Relaxed structures from a DFT study of the reaction Rh(EtCp)(CO)2* + O* → Rh(EtCp)(CO)* + CO2* on Rh(111) precovered with 7.6 O per nm²

They can include metastable forms and reference structures, such as a clean host or a free molecule. Learned potentials proposed many of the starting structures, and made any amorphous part.

A slab (O12Rh100), relaxed in rev-vdW-DF2 with the first 50 atoms held:
112
Lattice="13.4753 0 0 -6.7377 11.67 0 0 0 25" pbc="T T F"
Rh 0 1.556 6
Rh 2.695 1.556 6
Rh 5.39 1.556 6
Rh 8.085 1.556 6
Rh 10.78 1.556 6
Rh -1.347 3.89 6
Rh 1.348 3.89 6
Rh 4.043 3.89 6
Rh 6.738 3.89 6
Rh 9.433 3.89 6
Rh -2.695 6.224 6
Rh 0 6.224 6
Rh 2.695 6.224 6
Rh 5.39 6.224 6
Rh 8.085 6.224 6
Rh -4.043 8.558 6
Rh -1.347 8.558 6
Rh 1.348 8.558 6
Rh 4.043 8.558 6
Rh 6.738 8.558 6
Rh -5.39 10.892 6
Rh -2.695 10.892 6
Rh 0 10.892 6
Rh 2.695 10.892 6
Rh 5.39 10.892 6
Rh 1.348 0.778 8.2
Rh 4.043 0.778 8.2
Rh 6.738 0.778 8.2
Rh 9.433 0.778 8.2
Rh 12.128 0.778 8.2
Rh 0 3.112 8.2
Rh 2.695 3.112 8.2
Rh 5.39 3.112 8.2
Rh 8.085 3.112 8.2
Rh 10.78 3.112 8.2
Rh -1.347 5.446 8.2
Rh 1.348 5.446 8.2
Rh 4.043 5.446 8.2
Rh 6.738 5.446 8.2
Rh 9.433 5.446 8.2
Rh -2.695 7.78 8.2
Rh 0 7.78 8.2
Rh 2.695 7.78 8.2
Rh 5.39 7.78 8.2
Rh 8.085 7.78 8.2
Rh -4.043 10.114 8.2
Rh -1.347 10.114 8.2
Rh 1.348 10.114 8.2
Rh 4.043 10.114 8.2
Rh 6.738 10.114 8.2
Rh 13.473 -0.001 10.349
Rh 5.393 4.666 10.33
Rh 8.097 4.663 10.35
Rh 10.78 0.003 10.406
Rh -1.347 2.334 10.403
Rh 1.34 2.335 10.393
Rh 4.031 2.332 10.355
Rh 6.738 2.321 10.359
Rh 9.434 2.331 10.356
Rh -2.696 4.681 10.36
Rh -0.008 4.655 10.364
Rh 2.69 4.673 10.359
Rh -4.03 7.01 10.359
Rh -1.332 7.011 10.392
Rh 1.335 7.009 10.385
Rh 4.032 7.002 10.353
Rh 6.74 7.015 10.351
Rh -5.38 9.344 10.373
Rh 0 9.317 10.392
Rh 2.698 9.349 10.365
Rh 5.376 9.344 10.377
Rh -2.695 9.351 10.37
Rh -4.046 11.662 10.385
Rh -1.339 11.663 10.361
Rh 1.337 11.663 10.366
Rh 4.108 3.93 12.517
Rh 6.75 3.873 12.504
Rh 5.442 6.191 12.509
Rh 8.038 6.202 12.514
Rh 6.744 8.477 12.546
Rh 2.732 1.645 12.62
Rh 5.43 1.62 12.57
Rh 7.987 1.579 12.593
Rh 1.384 3.882 12.57
Rh 9.355 3.956 12.58
Rh -2.765 6.243 12.64
Rh 2.788 6.177 12.647
Rh 4.079 8.514 12.563
Rh -4.077 8.553 12.571
Rh -0.01 10.903 12.644
Rh 0.02 1.599 12.679
Rh 10.719 1.591 12.728
Rh -1.345 3.901 12.659
Rh 0.037 6.246 12.682
Rh -1.342 8.529 12.69
Rh 1.351 8.496 12.684
Rh -5.357 10.838 12.702
Rh 5.362 10.81 12.695
Rh -2.718 10.929 12.673
Rh 2.708 10.867 12.663
O 1.406 0.818 13.844
O 9.268 0.813 13.84
O 12.137 0.759 13.841
O 4.133 0.921 13.847
O 10.653 3.238 13.84
O -1.363 5.478 13.845
O 1.425 5.338 13.858
O -2.842 7.807 13.87
O 2.839 7.763 13.862
O 6.74 9.924 13.863
O -1.365 10.128 13.865
O 1.346 10.088 13.856
